First-principles data

Crystal & Space group & Method & Result \\
\hline
trigonal K$_3$CaMg$_2$F$_9$ & P$\bar{3}$m1 & r2SCAN & absolute value of eQV_zz/h at the magnesium nucleus 0.479 MHz; highest-frequency Mg NQR line 0.144 MHz \\
MgTiPdPt & F-43m & r2SCAN & volume-specific absorption cross-section σ$_{abs}$/V of a small sphere in H₂O (400–700 nm) 19 μm²/μm³; volume-specific absorption cross-section σ$_{abs}$/V of a small sphere in H₂O (700–1350 nm) 6.8 μm²/μm³ \\
orthorhombic CaPtGaSn & Amm2 & r2SCAN & DOS(E$_F$) (with SOC) 0.29 per eV per atom \\
hexagonal GdPtP & P$\bar{6}$m2 & r2SCAN & Re(ε) at 633 nm 5.5; absorptive part ε$_2$ of the complex permittivity for 633 nm light 17 \\
Rb3AgBe2F8 & P-3m1 & r2SCAN with spin–orbit coupling & spin-orbit-induced spin splitting in the valence band 0.00 meV; valence-band spin-splitting constant 0.00 eV Å; spin splitting Δ$_{CB}$ 0.00 meV; spin-splitting coefficient α for conduction electrons 0.00 eV Å \\
tetragonal YPtZnGe$_2$ & I$\bar{4}$m2 & r2SCAN & hyperbolic bandwidth 0.03 eV; average interband ε₂ between 800 and 2500 nm 26 \\
tetragonal RbLiBeTe$_2$ & I$\bar{4}$m2 & r2SCAN+rVV10 & absolute value of eQV_zz/h at the lithium nucleus 0.031 MHz; highest-frequency Li NQR line 0.015 MHz; principal EFG component V$_{zz}$ at the Be site 0.07 ×10²¹ V/m²; beryllium electric field gradient (EFG) asymmetry parameter 0.00; absolute value of eQV_zz/h at the beryllium nucleus 0.090 MHz; highest-frequency Be NQR line 0.045 MHz \\
gamma-Na$_2$BeF$_4$ & - & r2SCAN shifted to the HSE06 gap & static refractive index n(0) 1.31; ε$_{inf}$ 1.71; index of refraction at 589 nm 1.31; long-wavelength birefringence 0.001; birefringence value (Δn) at λ = 589 nm 0.001; Abbe value 120 \\